Formula, System, Method, Remark, Result
"bilayer WS2 (0° twist, sliding from AbA BcB to AbA CaC)", "under 2 GPa of vertical compressive stress, atomic planes lettered upward, capitals mark anions", DFT-LDA, not checked against measurements, "lattice constant a (taken from the isolated layer and kept fixed) 3.131 Å; electrostatic potential step change (top − bottom, in vacuum) 228.2 mV; 2D ferroelectric polarization (half the magnitude of the out-of-plane dipole change per area on switching) 1.010 pC/m; interlayer slip barrier 31.50 meV per unit cell; E_barrier/A for interlayer sliding 3.711 meV Å⁻²; critical shear stress for interlayer sliding 1042 MPa"
a 5-layer stack of WSe2 in AbA BaB AcA CbC BcB stacking, "sites lettered from the bottom, anions in capitals", rev-vdW-DF2, not checked against measurements, lattice constant a (taken from the isolated layer and kept fixed) 3.299 Å; interlayer binding energy Eb per interface 22.80 meV Å⁻²; potential step ΔV (upper minus lower vacuum) -106.6 mV; out-of-plane 2D polarization (positive upward) -0.944 pC/m
4-layer stack of BN in Ab Bc Ab Ba stacking, "stacking order: bottom → top, anions: uppercase", r2SCAN+rVV10, -, lattice constant a (taken from the isolated layer and kept fixed) 2.498 Å
5-layer MoS2 slab with the stacking sequence AbA BcB AbA CaC AcA, "stacking order: bottom → top, anions: uppercase", r2SCAN+rVV10, -, lattice constant a (taken from the isolated layer and kept fixed) 3.171 Å
monolayer α-In2Se3, "εxx = εyy = -2%, geometry optimized from a polar structure, bottom metal CN = 4, top metal CN = 6", DFT (PBEsol), not checked against measurements; another form is lower than the polar one, "cell parameter a 3.943 Å; distance between the top and bottom atomic planes 6.85 Å; height of the middle anion above the metals' mean 0.414 Å; out-of-plane 2D polarization (positive upward) -11.11 pC/m; electrostatic potential jump across the slab, top minus bottom vacuum -1.255 V; mean in-plane 2D stress (positive if tensile) -2.06 N/m"
3-layer stack of H-MoTe2 in AbA CaC AcA stacking, "stacking order: bottom → top, anions: uppercase", r2SCAN+rVV10, -, lattice constant a (taken from the isolated layer and kept fixed) 3.536 Å